Crystal & Case & Theory & Remark & Energy relative to 0.875 perovskite BaTiO3 + 0.125 perovskite PbTiO3 [meV per formula unit] \\
\hline
perovskite-type BaTiO$_3$ in which lead replaces 1 of the barium atoms in 8 formula units & cell relaxed at zero pressure & GGA-PBEsol & not checked against measurements & 7.1 \\